Simulation summary

Mg4Ta2O9 (space group P321, No. 150) / LDA (remark: doubtful: it includes the strain energy of another functional's geometry) / relative energy taking the P-3c1 atomic ordering with 50% unlike-species pairs as zero: 143.5 meV per atom
Ti3S (space group P6322) / SevenNet-0 (machine-learned potential) (remark: doubtful: it relaxed to a cell whose proportions differ from the given one's by over 8%; without LO-TO splitting) / highest phonon wavenumber at q = 0 (without LO–TO splitting): 383 cm^-1
SrIn2SnO6 (space group R-3, No. 148), biaxial ε∥ = +0.5%, (0001) plane / HSE / computed band gap Eg: 3.88 eV
K4Li2AlGaP4 (space group I222), at 6 GPa / HSE / maximum first-shell Ga–neighbour separation r_max: 2.389 Å / volume change: -12.94 %
CrNbCN (space group P4/mmm), +2.4% biaxial strain in the (001) plane, other dimensions held / GGA-PBEsol / computed band gap Eg: 0.00 eV
Lu2NiAl4Si2 (space group I4/mmm, No. 139) / rMS-RPBEl / V/N: 17.4 Å³/atom
Ga2Te2S3 (space group C2/m) / TASK (remark: doubtful) / electron effective mass m*: 0.40 m₀
NaErTe2 (space group R-3m, No. 166) / MACE-MPA-0 (machine-learned potential) (remark: without LO-TO splitting) / highest phonon wavenumber at q = 0 (without LO–TO splitting): 154 cm^-1
InAlN2 (space group Pmc2_1, No. 26) / GGA-PBEsol / longitudinal acoustic velocity (polycrystalline average): 7.018 km s⁻¹ / aggregate shear-wave velocity VS: 3.797 km s⁻¹ / elastic Debye temperature θD: 540.0 K
C2H12Ga2N2 (space group P2_1/c, No. 14), under 8 GPa pressure / rVV10 (remark: without LO-TO splitting) / highest phonon wavenumber at q = 0 (without LO–TO splitting): 3288 cm^-1
La2Ir3Pd4 (space group Fmmm, No. 69) / r²SCAN / ρ_calc: 12.69 g/cm3 / nearest-neighbor distance averaged over all atoms: 2.754 Å / lattice parameter along the a axis: 5.253 Å / lattice constant b: 9.313 Å / unit-cell edge length c: 13.70 Å / mean Ir-site bond distance (CN = 8): 2.703 Å
Fe8Co3Pt2Ni3 (space group Amm2), +1.6% biaxial strain in the (100) plane / EAM (force field) / energy relative to the unstrained structure: 4.640 meV per atom / mean in-plane stress (negative in compression): 3.955 GPa